DFT results

(110) In2NAs surface in Pmc2_1, 10.1 Å film
functional: BEEF-vdW
EA: 4.7 eV

MoCs2OF5, film with its surfaces parallel to the (100) planes, about 10 Å thick ({110} on the underlying cubic axes)
functional: HSE12
EA: 2.9 eV

IrSF in P3m1, sheet, 2 layers
functional: r2SCAN+D3(BJ)
remark: doubtful
EA: 3.8 eV

(010) ordered Mg0.5Cd0.5O surface in Pmmn, 4.5 Å film
functional: r2SCAN+D3(BJ)
EA: 3.2 eV